Calculated properties

homogeneous gas-phase protolytic reaction between RhCl₃ and CH₃SH producing Rh(CH₃S)Cl₂ and HCl by PBE0-D3(BJ)//ωB97X-D3(BJ) (remark: the same calculation in ωB97M-V missed its lab check on transition metals' reaction enthalpies; a ground state's spin is unsure) -> reaction enthalpy at 298 K -92.5 kJ/mol
homogeneous gas-phase protolytic reaction between SiH(CH₃)(OH)₂ and H₂O producing SiH(OH)₃ and CH₄ by ωB97M-V//ωB97X-D3(BJ) -> reaction enthalpy at 298 K -113.5 kJ/mol, Gibbs energy of reaction at 100 °C and 1 bar -109.8 kJ/mol, Gibbs energy of reaction at 200 °C and 1 bar -108.7 kJ/mol, Gibbs energy of reaction at 300 °C and 1 bar -107.5 kJ/mol, Gibbs energy of reaction at 400 °C and 1 bar -106.3 kJ/mol
exchange reaction Sc(CH₃)₂Cl(g) + Al(CH₃)₃(g) → Sc(CH₃)₃(g) + Al(CH₃)₂Cl(g) by CCSD(T)//ωB97X-D3(BJ) (remark: not checked against measurements) -> reaction enthalpy at 298 K 65.7 kJ/mol
the gas-phase reaction Hf(CH3O)3Cp + Si(OH)3(Si(OH)3) → Hf(Si(OH)3)(CH3O)2Cp + Si(OH)3(OCH3), second reactant: a molecular model of an oxygen vacancy, which is an Si-Si bond; surface modeled: silica by ωB97M-V//ωB97X-D3(BJ) (remark: not checked against measurements) -> reaction enthalpy at 298 K 13.8 kJ/mol, Gibbs energy of reaction at 100 °C and 1 bar 11.5 kJ/mol, Gibbs energy of reaction at 200 °C and 1 bar 10.9 kJ/mol, Gibbs energy of reaction at 300 °C and 1 bar 10.3 kJ/mol, Gibbs energy of reaction at 400 °C and 1 bar 9.7 kJ/mol
the gas-phase reaction Hf(N(CH3)2)3Cp + cyclo[OSiH2OSiH2] → Hf(OSiH2OSiH2(cyclo[CHCHCHCHCH]))(N(CH3)2)3, second reactant: a molecular model of a siloxane ring of two Si; surface modeled: silica by ωB97M-V//ωB97X-D3(BJ) (remark: not checked against measurements) -> reaction enthalpy at 298 K -70.7 kJ/mol, Gibbs energy of reaction at 100 °C and 1 bar -15.6 kJ/mol, Gibbs energy of reaction at 200 °C and 1 bar 1.3 kJ/mol, Gibbs energy of reaction at 300 °C and 1 bar 18.3 kJ/mol, Gibbs energy of reaction at 400 °C and 1 bar 35.5 kJ/mol
exchange reaction In(C₂H₅)₂(CH₃)(g) + Zn(C₂H₅)₂(g) → In(C₂H₅)₃(g) + Zn(C₂H₅)(CH₃)(g) by PW6B95-D3(BJ)//ωB97X-D3(BJ) (remark: not checked against measurements) -> reaction enthalpy at 298 K -3.9 kJ/mol
gas-phase abstraction ScCp2Cl + H → ScCp2 + HCl by PW6B95-D3(BJ)//ωB97X-D3(BJ) (remark: the same calculation in ωB97M-V missed its lab check on transition metals' reaction enthalpies) -> reaction enthalpy at 298 K 56.1 kJ/mol
the gas-phase protolysis SiH2ClNH2 + NH3 → SiH2(NH2)2 + HCl by PW6B95-D3(BJ)//ωB97X-D3(BJ) -> reaction enthalpy at 298 K 45.9 kJ/mol